crystal	symmetry	system	method	remark	result	expt.
tetragonal ZrO2	No. 137	+3.6% uniaxial strain along [110], other dimensions held	DFT (LDA)	doubtful	directionally averaged hole effective mass (harmonic mean) 1.306 m_0	-
Li3N	P6/mmm	+1% biaxial strain in the (0001) plane	DFT (r2SCAN)	-	directionally averaged hole effective mass (harmonic mean) 1.419 m_0; E_strained − E_unstrained 0.589 meV atom⁻¹; average in-plane stress (σxx + σyy)/2 (tensile > 0) 1.735 GPa	-
rhombohedral Sn2NiPtZr2	No. 160	-3% uniaxial strain along [1-100]	DFT (r2SCAN)	-	directionally averaged hole effective mass (harmonic mean) 0.519 m_0	-
triclinic Si3GeN4SeO	No. 1	+0.75% biaxial strain in the (100) plane	revTPSS	doubtful	directionally averaged hole effective mass (harmonic mean) 1.851 m_0	-
monoclinic ScSb3Se3Te3	No. 8	at 3 GPa	DFT (PBE)	doubtful: the gap is so narrow that the bands may be inverted	directionally averaged hole effective mass (harmonic mean) 0.170 m_0	-
cubic PbMg4SiO8	No. 216	-	DFT (PBE)	doubtful	directionally averaged hole effective mass (harmonic mean) 3.621 m_0	-
tetragonal Ta2Y2CaO9	No. 139	at 4 GPa	vdW-DF-cx	-	directionally averaged hole effective mass (harmonic mean) 1.849 m_0	-
orthorhombic ZnSn5O6	No. 25	+2% uniaxial strain along [010]	PBE+D3(BJ)	doubtful: the gap is so narrow that the bands may be inverted	directionally averaged hole effective mass (harmonic mean) 0.888 m_0	-
KLiNb2O6	R32	at 8 GPa	DFT (LDA)	-	directionally averaged hole effective mass (harmonic mean) 1.725 m_0	-
chalcopyrite ZnSiAs2	No. 122	-	DFT (r2SCAN)	-	directionally averaged hole effective mass (harmonic mean) 0.181 m_0; melting temperature 1355 K	melting point 1311 K (chalcopyrite)
tetragonal TaAlBa2O6	No. 123	+3.6% shear strain between [100] and [001]	DFT (PBE)	doubtful	directionally averaged hole effective mass (harmonic mean) 1.516 m_0	-
InAlN2	Cm	+1.5% uniaxial strain along [100]	RPBE	doubtful	directionally averaged hole effective mass (harmonic mean) 0.378 m_0	-
orthorhombic Zr2SrSnO6	No. 38	-	DFT (PBE)	doubtful	directionally averaged hole effective mass (harmonic mean) 2.886 m_0	-
15R-ZnS	R3m	-2.4% uniaxial strain along [11-20]	mBJ	-	directionally averaged hole effective mass (harmonic mean) 0.636 m_0	unstrained ZnS (phase not stated): hole mass 0.58 m_e (300 K, zincblende and wurtzite not distinguished)
orthorhombic ordered GaP0.25As0.75	No. 38	+1.5% biaxial strain in the (001) plane	r2SCAN+rVV10	-	directionally averaged hole effective mass (harmonic mean) 0.141 m_0; E_strained − E_unstrained 3.915 meV atom⁻¹; average in-plane stress (σxx + σyy)/2 (tensile > 0) 1.876 GPa	-
rhombohedral AgLiCl2	No. 166	-	DFT (PBE)	-	directionally averaged hole effective mass (harmonic mean) 1.073 m_0	-
2H-SiC	-	+1.6% biaxial strain in the (10-10) plane	PBE+D3	-	directionally averaged hole effective mass (harmonic mean) 0.657 m_0; E_strained − E_unstrained 8.786 meV atom⁻¹; average in-plane stress (σxx + σyy)/2 (tensile > 0) 8.313 GPa	unstrained SiC (6H, P63mc): hole mass 1 m_e (single overall value)
orthorhombic ZrGeTe4	No. 36	-	DFT (r2SCAN)	-	directionally averaged hole effective mass (harmonic mean) 0.390 m_0	-
tetragonal ordered PbHf0.5Ti0.5O3	No. 123	-	vdW-DF2	doubtful	directionally averaged hole effective mass (harmonic mean) 0.461 m_0	-
orthorhombic SnCu2BaSe4	No. 40	-	DFT (PBE)	doubtful	directionally averaged hole effective mass (harmonic mean) 1.250 m_0	-
rhombohedral ordered BiSbS1.5Se1.5	No. 160	at 1 GPa	PBE+D3(BJ)	doubtful: the gap is so narrow that the bands may be inverted	directionally averaged hole effective mass (harmonic mean) 0.249 m_0	-
monoclinic InCuBr4	No. 12	on the lattice of CuGaBr4	PBE+D3(BJ)	doubtful	directionally averaged hole effective mass (harmonic mean) 1.592 m_0	-
orthorhombic AlGaMgO4	No. 74	-1% biaxial strain in the (001) plane	DFT (PBE)	doubtful	directionally averaged hole effective mass (harmonic mean) 1.797 m_0	-
LiH2N	P42/ncm	-	optB88-vdW	doubtful	directionally averaged hole effective mass (harmonic mean) 1.579 m_0	-